Formula, System, Functional, Remark, Result
amorphous InZnO_x (In/Zn = 1/1), "O atom (bonded to 1 In and 2 Zn; 3.74 Å from the defect) at an O vacancy (charge 0; the missing O was bonded to 1 In and 2 Zn; nearest metals Zn at 1.4 Å, Zn at 1.7 Å, In at 1.9 Å, Zn at 3.4 Å and Zn at 3.5 Å)", r2SCAN, not checked against measurements; a learned potential made the glass; with the core hole its sign may differ, initial-state O 1s binding-energy shift (relative to its element's mean in the defect-free film) -0.38 eV; initial-state O 1s binding-energy shift (relative to the same atom without the defect) 0.01 eV
amorphous In-Zn oxide (In:Zn = 1:3), "O atom (bonded to 4 Zn; 2.75 Å from the defect) at an O vacancy holding one H (charge -1; as H on metal; the missing O was bonded to 1 In and 3 Zn; nearest metals Zn at 1.9 Å, Zn at 2.0 Å, Zn at 2.1 Å, In at 2.2 Å and Zn at 3.1 Å)", r2SCAN, "not checked against measurements; a learned potential made the glass; it may ionize in a larger cell; metals trap two of the electrons, and in HSE06 such forms are almost never as stable as charge +1; without the cell's charged background, about 0.2 eV higher per unit of positive charge; with the core hole its sign may differ", initial-state O 1s binding-energy shift (relative to its element's mean in the defect-free film) -0.37 eV; initial-state O 1s binding-energy shift (relative to the same atom without the defect) 0.00 eV
amorphous In-Ga-Zn oxide (In:Ga:Zn = 5:1:6), "O atom (bonded to 2 In, 1 Ga and 1 Zn; 3.04 Å from the defect) at interstitial H (charge -1; as a hydroxyl; nearest metals Zn at 2.5 Å, Zn at 2.6 Å, Ga at 2.6 Å, Zn at 2.7 Å and Zn at 3.0 Å)", r2SCAN, "not checked against measurements; a learned potential made the glass; it may ionize in a larger cell; metals trap two of the electrons, and in HSE06 such forms are almost never as stable as charge +1; includes a lasting rearrangement of the glass; without the cell's charged background, about 0.2 eV higher per unit of positive charge; with the core hole its sign may differ", initial-state O 1s binding-energy shift (relative to its element's mean in the defect-free film) -0.16 eV; initial-state O 1s binding-energy shift (relative to the same atom without the defect) -0.13 eV
amorphous InGaO_x (In/Ga = 1/5), "O atom (bonded to 1 In and 2 Ga; 2.78 Å from the defect) at an O vacancy (charge +2; the missing O was bonded to 3 Ga; nearest metals Ga at 1.4 Å, Ga at 2.2 Å, Ga at 2.4 Å, Ga at 3.4 Å and Ga at 3.5 Å)", r2SCAN, "not checked against measurements; a learned potential made the glass; the structure isn't a minimum in HSE06; includes a lasting rearrangement of the glass; without the cell's charged background, about 0.2 eV higher per unit of positive charge; with the core hole its sign may differ", initial-state O 1s binding-energy shift (relative to its element's mean in the defect-free film) -0.24 eV; initial-state O 1s binding-energy shift (relative to the same atom without the defect) 0.39 eV
amorphous In-Zn oxide (In:Zn = 1:5), "O atom (neighbours Zn at 1.84 Å (which has 4 O), Zn at 1.98 Å (4 O), Zn at 2.05 Å (5 O), In at 2.16 Å (6 O)), defect-free, quenched sample 3", r2SCAN, not checked against measurements; a learned potential made the glass, initial-state O 1s binding-energy shift (relative to its element's mean in the defect-free film) -0.72 eV
amorphous InGaO_x (In/Ga = 1/2), "O atom (bonded to 1 In and 2 Ga; 3.29 Å from the defect) at interstitial H (charge -1; as a hydroxyl; nearest metals Ga at 2.3 Å, Ga at 2.4 Å, Ga at 2.6 Å, Ga at 3.0 Å and In at 3.3 Å)", r2SCAN, "not checked against measurements; a learned potential made the glass; metals trap two of the electrons, and in HSE06 such forms are almost never as stable as charge +1; without the cell's charged background, about 0.2 eV higher per unit of positive charge; with the core hole its sign may differ", initial-state O 1s binding-energy shift (relative to its element's mean in the defect-free film) 0.09 eV; initial-state O 1s binding-energy shift (relative to the same atom without the defect) 0.07 eV
amorphous GaZnO_x (Ga/Zn = 1/5), "O atom (bonded to 1 Ga and 3 Zn; 3.22 Å from the defect) at an O vacancy holding one H (charge +1; as H on metal; the missing O was bonded to 4 Zn; nearest metals Zn at 1.9 Å, Zn at 2.0 Å, Zn at 2.0 Å, Zn at 2.4 Å and Zn at 3.1 Å)", r2SCAN, "not checked against measurements; a learned potential made the glass; without the cell's charged background, about 0.2 eV higher per unit of positive charge; with the core hole its sign may differ", initial-state O 1s binding-energy shift (relative to its element's mean in the defect-free film) 0.13 eV; initial-state O 1s binding-energy shift (relative to the same atom without the defect) -0.13 eV
amorphous In-Ga oxide (In:Ga = 2:1), "O atom (of a hydroxyl; neighbours Ga at 1.93 Å (which has 5 O), In at 2.21 Å (6 O), Ga at 2.34 Å (5 O); H at 0.983 Å; 0.98 Å from the defect) at interstitial H (charge +1; as a hydroxyl; nearest metals Ga at 2.4 Å, In at 2.6 Å, Ga at 2.8 Å, Ga at 2.9 Å and In at 3.0 Å)", r2SCAN, "not checked against measurements; a learned potential made the glass; without the cell's charged background, about 0.2 eV higher per unit of positive charge; with the core hole its sign may differ", initial-state O 1s binding-energy shift (relative to its element's mean in the defect-free film) 0.69 eV; initial-state O 1s binding-energy shift (relative to the same atom without the defect) 1.03 eV
a-In–Ga–Zn–O with cation ratio In:Ga:Zn = 3:2:1, "O atom (bonded to 2 In and 2 Ga; 3.98 Å from the defect) at interstitial H (charge -1; as H on metal; nearest metals Ga at 1.7 Å, In at 2.1 Å, In at 2.1 Å, In at 2.9 Å and Ga at 3.2 Å)", r2SCAN, "not checked against measurements; a learned potential made the glass; usually not the lowest form at this charge; without the cell's charged background, about 0.2 eV higher per unit of positive charge; with the core hole its sign may differ", initial-state O 1s binding-energy shift (relative to its element's mean in the defect-free film) 0.65 eV; initial-state O 1s binding-energy shift (relative to the same atom without the defect) 0.03 eV
amorphous InGaZnO4 generated with a cooling rate of 270 K/ps, "O atom (bonded to 2 Ga and 2 Zn; 3.51 Å from the defect) at an O vacancy (charge +2; the missing O was bonded to 1 In, 1 Ga and 1 Zn; nearest metals Zn at 1.9 Å, In at 2.2 Å, Zn at 2.5 Å, Ga at 3.1 Å and Zn at 3.4 Å)", r2SCAN, "not checked against measurements; a learned potential made the glass; includes a lasting rearrangement of the glass; without the cell's charged background, about 0.2 eV higher per unit of positive charge; with the core hole its sign may differ", initial-state O 1s binding-energy shift (relative to its element's mean in the defect-free film) 0.42 eV; initial-state O 1s binding-energy shift (relative to the same atom without the defect) 0.04 eV
amorphous GaZnO_x (Ga/Zn = 2/1), "O atom (bonded to 2 Ga and 1 Zn; 2.12 Å from the defect) at interstitial H (charge +1; as a hydroxyl; nearest metals Zn at 2.4 Å, Ga at 2.4 Å, Ga at 2.5 Å, Zn at 2.6 Å and Ga at 2.7 Å)", r2SCAN, "not checked against measurements; a learned potential made the glass; without the cell's charged background, about 0.2 eV higher per unit of positive charge; with the core hole its sign may differ", initial-state O 1s binding-energy shift (relative to its element's mean in the defect-free film) 0.17 eV; initial-state O 1s binding-energy shift (relative to the same atom without the defect) 0.14 eV
a-In–Ga–Zn–O with cation ratio In:Ga:Zn = 2:3:1, "O atom (bonded to 1 In, 1 Ga and 1 Zn; to 1 In, 1 Ga and 2 Zn without the defect; 2.39 Å from the defect) at interstitial H (charge -1; as a hydroxyl; nearest metals Zn at 2.3 Å, Zn at 2.4 Å, Ga at 2.5 Å, Ga at 2.6 Å and Zn at 2.7 Å)", r2SCAN, "not checked against measurements; a learned potential made the glass; metals trap two of the electrons, and in HSE06 such forms are almost never as stable as charge +1; without the cell's charged background, about 0.2 eV higher per unit of positive charge; with the core hole its sign may differ", initial-state O 1s binding-energy shift (relative to its element's mean in the defect-free film) -0.43 eV; initial-state O 1s binding-energy shift (relative to the same atom without the defect) -0.29 eV
amorphous InGaO_x (In/Ga = 1/1), "O atom (bonded to 1 In and 2 Ga; to 2 In and 1 Ga without the defect; 3.98 Å from the defect) at interstitial H (charge -1; as a hydroxyl; nearest metals Ga at 2.4 Å, In at 2.7 Å, In at 2.8 Å, Ga at 3.0 Å and Ga at 3.1 Å)", r2SCAN, "not checked against measurements; a learned potential made the glass; it may ionize in a larger cell; metals trap two of the electrons, and in HSE06 such forms are almost never as stable as charge +1; without the cell's charged background, about 0.2 eV higher per unit of positive charge; with the core hole its sign may differ", initial-state O 1s binding-energy shift (relative to its element's mean in the defect-free film) 0.26 eV; initial-state O 1s binding-energy shift (relative to the same atom without the defect) 0.27 eV
amorphous InZnO_x (In/Zn = 2/1), "O atom (bonded to 3 In and 1 Zn; 2.72 Å from the defect) at interstitial H (charge -1; as H on metal; nearest metals Zn at 1.9 Å, In at 2.0 Å, Zn at 2.1 Å, Zn at 2.8 Å and In at 3.3 Å)", r2SCAN, "not checked against measurements; a learned potential made the glass; usually not the lowest form at this charge; without the cell's charged background, about 0.2 eV higher per unit of positive charge; with the core hole its sign may differ", initial-state O 1s binding-energy shift (relative to its element's mean in the defect-free film) -0.45 eV; initial-state O 1s binding-energy shift (relative to the same atom without the defect) -0.29 eV
amorphous InZnO_x (In/Zn = 5/1), "O atom (bonded to 3 In and 1 Zn; 3.09 Å from the defect) at an O vacancy holding one H (charge +1; as H on metal; the missing O was bonded to 2 In and 1 Zn; nearest metals Zn at 1.9 Å, In at 2.2 Å, In at 2.6 Å, Zn at 2.7 Å and In at 3.3 Å)", r2SCAN, "not checked against measurements; a learned potential made the glass; includes a lasting rearrangement of the glass; without the cell's charged background, about 0.2 eV higher per unit of positive charge; with the core hole its sign may differ", initial-state O 1s binding-energy shift (relative to its element's mean in the defect-free film) 0.32 eV; initial-state O 1s binding-energy shift (relative to the same atom without the defect) 0.01 eV
amorphous GaZnO_x (Ga/Zn = 5/1), "O atom (bonded to 2 Ga and 1 Zn; to 3 Ga and 1 Zn without the defect; 3.12 Å from the defect) at interstitial H (charge +1; as a hydroxyl; nearest metals Ga at 2.4 Å, Ga at 2.5 Å, Ga at 2.7 Å, Ga at 3.1 Å and Ga at 3.4 Å)", r2SCAN, "not checked against measurements; a learned potential made the glass; includes a lasting rearrangement of the glass; without the cell's charged background, about 0.2 eV higher per unit of positive charge; with the core hole its sign may differ", initial-state O 1s binding-energy shift (relative to its element's mean in the defect-free film) -0.11 eV; initial-state O 1s binding-energy shift (relative to the same atom without the defect) -0.01 eV
a-In–Ga–Zn–O with cation ratio In:Ga:Zn = 5:1:3, "O atom (bonded to 2 In and 2 Zn; to 1 In and 2 Zn without the defect; 3.49 Å from the defect) at an O vacancy with one H 3.0 Å away (charge -1; as H on metal; the missing O was bonded to 1 Ga and 2 Zn; the metals nearest to the vacant site are Ga at 1.6 Å, Zn at 1.7 Å, Zn at 2.0 Å, Zn at 3.0 Å and Zn at 3.2 Å)", r2SCAN, "not checked against measurements; a learned potential made the glass; it may ionize in a larger cell; metals trap two of the electrons, and in HSE06 such forms are almost never as stable as charge +1; without the cell's charged background, about 0.2 eV higher per unit of positive charge; with the core hole its sign may differ", initial-state O 1s binding-energy shift (relative to its element's mean in the defect-free film) -0.46 eV; initial-state O 1s binding-energy shift (relative to the same atom without the defect) 0.12 eV
a-In–Ga–Zn–O with cation ratio In:Ga:Zn = 1:2:1, "O atom (bonded to 1 In and 2 Ga; 3.30 Å from the defect) at an O vacancy (charge 0; the missing O was bonded to 1 In and 2 Ga; nearest metals Ga at 1.6 Å, Ga at 1.6 Å, In at 2.9 Å, Ga at 3.1 Å and Zn at 3.1 Å)", r2SCAN, not checked against measurements; a learned potential made the glass; with the core hole its sign may differ, initial-state O 1s binding-energy shift (relative to its element's mean in the defect-free film) -0.20 eV; initial-state O 1s binding-energy shift (relative to the same atom without the defect) -0.12 eV
a-In–Ga–Zn–O with cation ratio In:Ga:Zn = 1:4:1, "O atom (bonded to 2 Ga and 1 Zn; 3.90 Å from the defect) at an O vacancy holding one H (charge -1; as H on metal; the missing O was bonded to 1 In, 1 Ga and 1 Zn; nearest metals Ga at 1.7 Å, In at 2.0 Å, Zn at 2.2 Å, Ga at 3.2 Å and Ga at 3.7 Å)", r2SCAN, "not checked against measurements; a learned potential made the glass; metals trap two of the electrons, and in HSE06 such forms are almost never as stable as charge +1; without the cell's charged background, about 0.2 eV higher per unit of positive charge; with the core hole its sign may differ", initial-state O 1s binding-energy shift (relative to its element's mean in the defect-free film) -0.41 eV; initial-state O 1s binding-energy shift (relative to the same atom without the defect) 0.25 eV
amorphous In-Ga-Zn oxide (In:Ga:Zn = 3:1:1), "O atom (bonded to 4 In; 3.77 Å from the defect) at interstitial H (charge +1; as a hydroxyl; nearest metals Ga at 2.4 Å, Zn at 2.4 Å, Zn at 2.7 Å, In at 3.0 Å and In at 3.2 Å)", r2SCAN, "not checked against measurements; a learned potential made the glass; without the cell's charged background, about 0.2 eV higher per unit of positive charge; with the core hole its sign may differ", initial-state O 1s binding-energy shift (relative to its element's mean in the defect-free film) 0.83 eV; initial-state O 1s binding-energy shift (relative to the same atom without the defect) 0.13 eV
amorphous In-Ga-Zn oxide (In:Ga:Zn = 2:1:3), "O atom (bonded to 1 In, 1 Ga and 2 Zn; 2.98 Å from the defect) at an O vacancy holding two H (charge 0; as two H on metals; the missing O was bonded to 3 In and 1 Zn; nearest metals In at 2.0 Å, In at 2.1 Å, Zn at 2.5 Å, In at 2.6 Å and Zn at 3.2 Å)", r2SCAN, not checked against measurements; a learned potential made the glass; with the core hole its sign may differ, initial-state O 1s binding-energy shift (relative to its element's mean in the defect-free film) 0.06 eV; initial-state O 1s binding-energy shift (relative to the same atom without the defect) 0.15 eV
amorphous InGaO_x (In/Ga = 3/1), "O atom (bonded to 2 In and 1 Ga; 3.01 Å from the defect) at an O vacancy with one H 2.6 Å away (charge -1; as H on metal; the missing O was bonded to 3 In; the metals nearest to the vacant site are In at 1.6 Å, In at 2.2 Å, In at 2.5 Å, In at 2.8 Å and Ga at 3.0 Å)", r2SCAN, "not checked against measurements; a learned potential made the glass; it may ionize in a larger cell; metals trap two of the electrons, and in HSE06 such forms are almost never as stable as charge +1; without the cell's charged background, about 0.2 eV higher per unit of positive charge; with the core hole its sign may differ", initial-state O 1s binding-energy shift (relative to its element's mean in the defect-free film) 0.30 eV; initial-state O 1s binding-energy shift (relative to the same atom without the defect) 0.20 eV
amorphous GaZnO_x (Ga/Zn = 1/1), "O atom (bonded to 2 Ga and 1 Zn; 3.82 Å from the defect) at interstitial H (charge +1; as a hydroxyl; nearest metals Zn at 2.3 Å, Zn at 2.4 Å, Zn at 2.4 Å, Zn at 2.6 Å and Ga at 3.6 Å)", r2SCAN, "not checked against measurements; a learned potential made the glass; without the cell's charged background, about 0.2 eV higher per unit of positive charge; with the core hole its sign may differ", initial-state O 1s binding-energy shift (relative to its element's mean in the defect-free film) -0.46 eV; initial-state O 1s binding-energy shift (relative to the same atom without the defect) 0.01 eV
amorphous InZnO_x (In/Zn = 1/2), "O atom (bonded to 1 In and 3 Zn; 3.88 Å from the defect) at two interstitial H from a split H2 (charge 0; as one H on metal and a hydroxyl; the metals nearest to either H are Zn at 1.6 Å, Zn at 2.4 Å, Zn at 2.4 Å, Zn at 2.5 Å and In at 2.6 Å)", r2SCAN, not checked against measurements; a learned potential made the glass; with the core hole its sign may differ, initial-state O 1s binding-energy shift (relative to its element's mean in the defect-free film) 0.28 eV; initial-state O 1s binding-energy shift (relative to the same atom without the defect) 0.00 eV